Computed values

[HSEsol] TiPt2Se3S3, 2D form, fixed SnPt2Se3S3 cell: theoretical band gap = 0.37 eV